Mn6Sn2CN (space group C2/m) by r2SCAN meta-GGA (remark: doubtful) => excess enthalpy over a mechanical mixture of Cmcm Mn3SnN and Cmcm Mn3SnC 3.548 meV atom⁻¹